DFT results

- elementary step CHC(O)CCO* + * → CHC(C)O* + CO* on Ir(100): rev-vdW-DF2 (remark: this method missed its lab check) reaction barrier measured from the adsorbed reactant 0.41 eV
- the reaction Rh(MeCp)(chd)* → Rh(chd)* + (MeCp)* on Rh(111) precovered with 5.7 NH per nm², 1.57 nm² cell, chd: 1,3-cyclohexadiene: r2SCAN+rVV10//rev-vdW-DF2 (remark: the same calculation in rev-vdW-DF2 missed its lab check on clean surfaces' barriers; the barrier may be far too high, as the path may not begin at the reactant's lowest pose; DFT didn't follow the whole path; the slab's lower magnetic state isn't used) reaction barrier measured from the adsorbed reactant 1.42 eV, transition-state level on the energy profile, with the gas-phase reactant as zero 0.38 eV
- transfer of one iodine atom from CH3CH2I* to the surface, leaving C2H5*, on Ru(0001) initially covered with 1.9 EtCp groups/nm², periodic surface cell of 1.59 square nanometres: optB88-vdW//rev-vdW-DF2 (remark: the same calculation in rev-vdW-DF2 missed its lab check on clean surfaces' barriers; further bonds break past the saddle) reaction barrier measured from the adsorbed reactant 0.15 eV, reverse activation barrier from the separately adsorbed products 1.45 eV
- MoOCl3* dissociation to MoOCl2* + Cl* on H/Mo(110) with 10.7 H atoms/nm², periodic surface cell of 1.12 square nanometres: RPBE//rev-vdW-DF2 (remark: it may split as it lands; the barrier may be too low, as DFT didn't follow the whole path) reaction barrier measured from the adsorbed reactant 0.11 eV